Simulation summary

When rock-salt ZrN (space group Fm-3m) is calculated with r²SCAN (remark: without LO-TO splitting), the highest zone-center phonon frequency is 488 cm-1. We ran PBEsol on CdZnTe2 (space group P-4m2) (remark: without LO-TO splitting) and found that its highest zone-center phonon frequency is 171 cm-1. When Li<sub>2</sub>AuIn (space group F-43m) is calculated with PBEsol (remark: without LO-TO splitting), the highest zone-center phonon frequency is 356 cm-1. We ran PET-OMAD-S (machine-learned potential) on β-SrSi2 (space group I41/amd) (remark: without LO-TO splitting) and found that its highest zone-center phonon frequency is 437 cm-1.